Simulation summary

Calculations on SiMe3(NMe2) adsorbed on Si(100)-(2×1), with one Cl on each dimer atom (coverage 0.85 per nm², intact) with r²SCAN+rVV10 yield a shortest nonbonded distance from adsorbate N to surface Cl of 3.04 Å.